First-principles data

HSE06 on r2SCAN geometries gives an O atom (bonded to 2 In, 1 Ga and 1 Zn; 2.47 Å from the defect) at an O vacancy holding two H (charge +2; as one H on metal and a hydroxyl; the missing O was bonded to 1 In and 2 Ga; nearest metals Ga at 1.9 Å, In at 2.1 Å, Ga at 2.5 Å, In at 3.1 Å and Ga at 3.5 Å) in a-In–Ga–Zn–O with cation ratio In:Ga:Zn = 2:3:1 (remark: such values missed their lab check; a learned potential made the glass; the sign means little, as η is near 1) a nuclear quadrupole coupling constant C_Q of ¹⁷O of 2.34 MHz.
r²SCAN predicts that migration of the Rh interstitial in trigonal ditantalum nitride in P-31m, trigonal (remark: not checked against measurements; a lower, disordered structure isn't counted) has an activation energy for migration within the (001) plane of 1.36 eV, an activation energy for migration in three dimensions of 2.38 eV and a formation energy of the highest transition state for Rh migration, referenced to bulk Rh of 6.89 eV.
PBEsol on r2SCAN geometries predicts that an O vacancy (3.8 Å into the amorphous Al2O3 from the electrode's outer plane; nearest its centre are O at 1.5 Å, Al at 1.9 Å and Al at 2.2 Å) in a stack of W(110)/a-Al2O3/W(110) stack with 6.2 extra O atoms per nm² (remark: atoms' shifts narrowly missed their lab check; one small model of the interface; the stack has a lower, rebuilt form; includes a wider rearrangement of the stack; a lower structure may be missing) has a defect-induced initial-state O 1s binding-energy shift for one atom 2.6 Å from the defect center (higher-valued of 2 site types at that distance) of 1.14 eV, an initial-state O 1s binding energy shift due to the defect, for a single atom 2.7 Å from the defect centre of 0.80 eV, a defect-induced initial-state O 1s binding-energy shift for one atom 3.1 Å from the defect center (lower-valued of 2 site types at that distance) of -0.16 eV, a defect-induced initial-state O 1s binding-energy shift for one atom 3.1 Å from the defect center (higher-valued of 2 site types at that distance) of 0.52 eV, an initial-state Al 2p binding energy shift due to the defect, for a single atom 3.2 Å from the defect centre of 0.35 eV and a defect-induced initial-state O 1s binding-energy shift for one atom 3.2 Å from the defect center (lower-valued of 2 site types at that distance) of 0.21 eV.
HSE predicts that Cr substituting for Al in cubic aluminum arsenide (net magnetization 2 μB (q = +1), 3 μB (q = 0)) (remark: may be a broken-symmetry spin state; such barriers missed their lab check, and real ones can be far lower) has an E_b (Marcus), hole capture, q = 0 of 0.03 eV.
r2SCAN-D4/SMD//B3LYP-D4 gives aqueous-phase HF attack cleaving the Ti–N linkage of the TiF3-NH2 cluster representing an oxidized titanium nitride surface (extra explicit waters: 3, etchant: 1 M, path: new group binds to the metal first) (remark: this method missed its lab check; the change with temperature is unreliable; the metal has fewer neighbors than in many solids, so may react far more easily than its film; the metal may hold too few waters; ωB97M-V's barriers on metals are below measured ones) a log10 of the per-bond transition state theory rate in s⁻¹ at 80 °C in 1 M etchant of 3.9.
CCSD(T)//ωB97X-D3(BJ) gives CF3CF2CHCH⁻ formation from gas-phase C2F5CH=CH2 by electron attachment with loss of a neutral hydrogen atom (parent molecule: 3,3,4,4,4-pentafluoro-1-butene) (remark: not checked against measurements) a thermochemical threshold E_th(0 K) of 3.03 eV.
r2SCAN+rVV10//rev-vdW-DF2 predicts that N2H4 adsorbed on the MeCp-precovered Rh(211) surface (1.7 MeCp/nm²) (lateral cell area: 1.78 nm²) (remark: the same calculation in rev-vdW-DF2 missed its lab check on clean surfaces; the layer has a lower arrangement that the search missed; the slab's lower magnetic state isn't used) has an adsorption energy E_ads (negative = bound) of -1.67 eV.
ωB97M-V/C-PCM//B3LYP-D4 predicts that acid hydrolysis of the Si–Ge bond in the SiGe cluster model SiH(OH)2-GeH3 by aqueous H3O⁺ (1 M etchant, +3 explicit H2O, direct reaction, no adduct formed) (remark: this method missed its lab check; probably too high, as the hydronium must stay beside the bond) has a Gibbs free energy of the reactant complex relative to the separated reactants at 25 °C of 36.9 kJ/mol, a Gibbs free energy of the first transition state (Si–O formation, Si–Ge cleavage and H transfer) relative to the separated reactants at 25 °C of 138.5 kJ/mol, a ΔG(INT) relative to isolated reactants (bond cleaved, new group on central atom, T = 25 °C) of 114.5 kJ/mol, a TS2 free energy vs. free reactants (2 H transfers, 25 °C) of 111.8 kJ/mol and a free energy of the product complex with respect to the isolated reactants at 25 °C of -45.7 kJ/mol.
HSE06 on r2SCAN geometries gives an O atom (bonded to 3 In; 3.99 Å from the defect) at interstitial H (charge -1; as H on metal; nearest metals Zn at 1.7 Å, In at 1.9 Å, Zn at 2.6 Å, In at 3.2 Å and In at 3.3 Å) in amorphous In-Ga-Zn oxide (In:Ga:Zn = 5:1:3) (remark: such values missed their lab check; a learned potential made the glass; usually not the lowest form at this charge; includes a lasting rearrangement of the glass) a nuclear quadrupole coupling constant C_Q of ¹⁷O of 4.30 MHz.
r²SCAN gives Ni on a Si site at the Si-terminated NiSi2(111)/N-terminated TiN(111) coincidence interface (one antisite atom per 0.88 nm², 7:12 coincidence of surface cells, 10.9° rotation, TiN strained by -2.8% and -2.8%) (remark: not checked against measurements; an idealized interface, with no sites tried inside the TiN; the conductor would break within itself first; the fracture surfaces are metastable) an antisite free-surface segregation energy, NiSi2 fracture surface vs bulk NiSi2 substitutional site (negative if favourable) of 0.01 eV.
HSE gives an O vacancy holding one H (charge 0; as H on metal; the missing O was bonded to 3 In; nearest metals In at 2.1 Å, In at 2.2 Å, In at 2.8 Å, In at 2.9 Å and In at 3.5 Å) in amorphous In-Zn oxide (In:Zn = 2:1) (remark: not checked against measurements; a learned potential made the glass; the structure isn't a minimum in HSE06; a separate and much higher structure than the next lower charge's) a ΔE vs. the mean of the q+1 and q−1 charge states (state q never stable if ΔE > 0) of 2.40 eV.
HSE06 on r2SCAN geometries predicts that a Ga atom (bonded to 4 O; 3.26 Å from the defect) at an O vacancy holding one H (charge -1; as H on metal; the missing O was bonded to 2 Ga and 1 Zn; nearest metals Zn at 1.7 Å, Ga at 1.7 Å, Ga at 2.1 Å, Zn at 3.4 Å and Ga at 3.5 Å) in Ga-Zn-O in the amorphous phase (Ga:Zn at. ratio 1:1) (remark: such values missed their lab check; a learned potential made the glass; metals trap two of the electrons) has a ⁷¹Ga quadrupolar coupling constant C_Q of -18.3 MHz.
HSE06 on r2SCAN geometries gives an O atom (bonded to 3 Ga; 3.05 Å from the defect) at an O vacancy holding two H (charge +2; as one H on metal and a hydroxyl; the missing O was bonded to 2 Ga and 1 Zn; nearest metals Ga at 1.8 Å, Ga at 2.1 Å, Zn at 2.5 Å, Ga at 2.9 Å and Ga at 3.1 Å) in Ga-Zn-O in the amorphous phase (Ga:Zn at. ratio 5:1) (remark: such values missed their lab check; a learned potential made the glass) a nuclear quadrupole coupling constant C_Q of ¹⁷O of 6.39 MHz.
r²SCAN predicts that an O vacancy holding one H in amorphous In-Al oxide (In:Al = 2:1) (mean over sites) (remark: a learned potential made the glass; not checked against measurements; in r2SCAN it would probably ionise first at some sites) has a lowest saddle-point energy relative to the initial site for one H hop between metals, q = +1 of 1.24 eV.
HSE predicts that B substituting for Mg in cubic MgZn7Se8 in F-43m, cubic (alloy with an ordered atomic arrangement) (remark: this method missed its lab check) has a highest stable defect charge state of 1 e and a lowest stable net charge of 0.00 e.
ωB97M-V/C-PCM//B3LYP-D4 gives the aqueous cleavage of the Si-O bond of Si(CH=CH2)(CH3)2-OSiH3 (a cluster model of a silylated oxide or low-k film) by F⁻ (plus 3 explicit H2O, etchant conc. 1 M, proceeding associatively) (remark: this method missed its lab check; the change with temperature is unreliable) a log10 of the per-bond transition state theory rate in s⁻¹ at 80 °C in 1 M etchant of -1.2.